{"formula": "bare Ni(111)", "case": "ordered monolayer of the carboxylic acid C13H23F3O2 (R-COOH → RCOO* + ½ H2, R = 12,12,12-trifluorododecyl), 4.81 molecules per nm², 1 per cell", "xc": "rev-vdW-DF2", "remark": "this kind of calculation missed its lab check; such tilts were far too large", "tilt of the tails from the surface normal [degrees]": 33}
{"formula": "bare Pt(111)", "case": "ordered monolayer of the alcohol C4H10O (R-OH → RO* + ½ H2, R = butyl), 3.75 molecules per nm², 1 per cell", "xc": "rev-vdW-DF2", "remark": "this kind of calculation missed its lab check; such tilts were far too large", "tilt of the tails from the surface normal [degrees]": 63}